First-principles data

- strontium aluminate (space group No. 5): r2SCAN E_hull 15 meV/atom, cohesive energy 6.21 eV per atom, ρ 3.54 g/cm³
- 3R-gallium selenide, at T = 300 K: r2SCAN+rVV10 median mean free path of heat-carrying phonons 120 nm, median group velocity of heat-carrying phonons 2.2 km s⁻¹, median relaxation time τ of the heat carriers 45 ps
- magnesium nickel gallium oxide MgNiGa4O8 (space group No. 160): r2SCAN+U (remark: without LO-TO splitting) maximum zone-center phonon frequency (no LO-TO splitting) 717 cm⁻¹
- cesium titanium fluoride CsTiF4 (space group No. 129): r2SCAN+U and HSE06 static dielectric constant 8
- terbium nickel germanide TbNiGe3 (space group No. 65): r2SCAN phonon energy at 50% accumulation of the 77 K electrical resistivity 12 meV
- Sr-Y-Sn compound SrYSn6 (space group No. 123): PBEsol + spin-orbit coupling electrical resistivity along the a axis at room temperature 26 μΩ·cm, resistivity ρc at room temperature 25 μΩ·cm
- bismuth palladium oxide Bi2PdO4 (space group No. 130): r2SCAN rms atomic displacement of bismuth per Cartesian direction at 0 K 0.033 Å, rms atomic displacement of palladium per Cartesian direction at 0 K 0.034 Å, rms atomic displacement of oxygen per Cartesian direction at 0 K 0.058 Å
- Mg-Ga compound Mg2Ga (space group No. 190): r2SCAN superconducting pairing gap 0.074 meV, λL 57 nm, superconducting coherence length 1300 nm, electronic heat capacity coefficient renormalised by electron-phonon coupling 3.0 mJ/(K² mol of formula units), sum of the spin-up and spin-down DOS at the Fermi energy 0.29 per eV per atom, Drude plasma frequency 4.2 eV